{"formula": "initially bare Si(100), with buckled dimers (p(2×2)), then modified (added Br: 13.5 per nm²)", "case": "recoil ejection of Br from the surface, kick along the outward normal to the Br atom, which has 1 Br-Si bond to the surface and is outermost, 1.18 nm² cell at 0 K, one trajectory after a recoil of 5.369 eV", "xc": "r2SCAN molecular dynamics", "peak pull-back force F_max(Br) [eV/Å]": 2.47, "outward normal displacement of Br at peak force [Å]": 0.81, "trajectory angle to the surface normal upon detachment of the bromine [degrees]": 30, "parallel kinetic energy E∥ of Br on clearing the surface [eV]": 0.11, "slab kinetic energy as the Br atom clears the surface [eV]": 1.04, "max atomic displacement (slab atoms, at the time of Br escape) [Å]": 0.77}